DFT results

| compound | symmetry | case | method | remark | result |
|---|---|---|---|---|---|
| Al2PoTe2 | Imm2 | - | DFT-HSE06 | - | Θ$_D$ (elastic) 175.4 K |
| C$_4$VZr$_4$ | I4/m | - | WC | - | density of electronic states g(E) within roughly 0.2 eV on either side of the Fermi level 0.516 states/eV per atom; spin polarisation in the vicinity of the Fermi level 9.66 %; largest local spin magnetic moment μ$_{spin}$ 0.427 μB |
| Cs$_2$MgS$_4$Sn | I$\bar{4}$2m | - | DFT-HSE06 | - | cell volume per atom 31 A^3/atom |
| Cl$_6$K$_2$LiTi | P$\bar{3}$m1 | - | PBEsol+DMFT | - | maximum long-time d-shell magnetic moment in the paramagnetic phase 0.990 μB; maximum instantaneous local moment of a d shell 1.390 μB |
| Cr6InP | Pm-3 | - | SevenNet-l3i5 (machine-learned potential) | without LO-TO splitting | highest optical phonon frequency at Γ 393 1/cm |
| Cu$_8$Ge | I4/mmm | ε$_{biax}$ = -1% in the (001) plane | DFT-r2SCAN | - | a-axis length 7.539 Å; c 3.732 Å; density 9.097 g/cm^3; mean nearest-neighbour distance 2.496 Å; shortest Ge–X distance (X in the first shell) 2.529 Å; first-shell Ge bond distance (max.) 2.587 Å |
| AuAg | Pm-3m | - | DFT-PBEsol | - | density of electronic states g(E) within roughly 0.2 eV on either side of the Fermi level 0.269 states/eV per atom; mean magnitude of the group velocity on the Fermi surface 13.70 10⁵ m/s; energy relative to the P21/m phase 42.43 meV/atom |
| MnPtS4 | C2/m | - | r²SCAN+rVV10 | - | Voigt–Reuss–Hill shear modulus 26.08 GPa; Young's modulus (Voigt–Reuss–Hill average) 64.59 GPa; largest local spin magnetic moment μ$_{spin}$ 3.204 μB; Poisson's ratio ν$_H$ in the Hill approximation 0.238 |
| Au$_2$GaRhSc$_4$ | R$\bar{3}$m | at p = 4.5 GPa | PBEsol+DMFT | - | maximum long-time d-shell magnetic moment in the paramagnetic phase 0.026 μB; maximum instantaneous local moment of a d shell 1.175 μB; quasiparticle mass enhancement factor m*/m$_b$ 1.008 |
| Pd$_8$W | I4/mmm | - | GFN1-xTB (tight binding) | - | bulk elastic modulus 156 GPa |
| GaNaS$_2$ | I$\bar{4}$2d | - | MN12-SX | - | electron band mass 0.29 m_e |
| S$_3$Se$_5$V$_3$Zr | Cm | at the lattice parameters of Hf$_3$ZrS$_3$Se$_5$ | r²SCAN+D3(BJ) | - | mean nearest-neighbour distance 2.464 Å; mean bond length between the V site and its 6 nearest neighbours 2.527 Å |
| FrMnSb | P4/nmm | - | SCAN0 | - | calculated lowest direct bandgap 2.028 eV; largest local spin magnetic moment μ$_{spin}$ 4.400 μB |
| BaBe$_2$F$_8$Na$_2$ | R$\bar{3}$m | - | SG4 | doubtful | direction-averaged hole mass m$_h$ (harmonic mean) 8.134 m_e |
| Ag$_2$Si$_2$U | I4/mmm | - | DFT-HSE06 | - | magnetic moment 0.0 μB per atom |
| Ru3Al5 | C2/m | on the lattice of Ni3Al5 | optPBE-vdW | - | density of electronic states g(E) within roughly 0.2 eV on either side of the Fermi level 0.509 states/eV per atom |